DFT results

## hydroxylated (001) surface of anatase TiO2 with 4.7 terminal OH groups per nm², Ti atom (in C12H21O2Ti; bonded to 2 O and 5 C, and to O of the surface) of the adsorbed product of the step O-H* + Ti(C5Me5)(OMe)3 → O-Ti(C5Me5)(OMe)2* + MeOH, at a coverage of 0.78/nm²
r2SCAN ΔSCF on r2SCAN+rVV10 geometries results
remark: its lab check passed, but had no case like this; the real surface's full reconstruction is left out; the product may have lower forms; less sure for a transition metal in a compound
Ti 2p3/2 binding energy shift relative to the substrate peak: -1.55 eV
Ti 2p3/2 initial-state shift vs. the substrate line: -1.60 eV
final-state term of ΔEB(Ti 2p3/2) relative to the substrate peak: 0.05 eV

## bare (001) surface of C54-TiSi2, Ti atom (bonded to 4 I, and to 2 Si and 2 Ti of the surface) of intact adsorbed TiI4, at a coverage of 0.64/nm²
RPBE ΔSCF on r2SCAN+rVV10 geometries results
remark: its lab check passed, but had no case like this; the thin slab distorts; the surface is metastable, as it has a lower form; partly dissociated, with a bond stretched by over 18%; less sure for a transition metal in a compound
Ti 2p3/2 binding energy shift relative to the substrate peak: 0.89 eV